Simulation summary

Crystal & Symmetry & System & Method & Computed E$_{g}$ [eV] \\
\hline
Ca-Pt-Al compound CaPtAl & Pnma, orthorhombic & (100)-oriented surface, 3.5 Å film & GGA-PBEsol & 0.0 \\
WSeTe & C2/m, monoclinic & atomically thin sheet, 4 layers & r2SCAN+D3(BJ) & 0.0 \\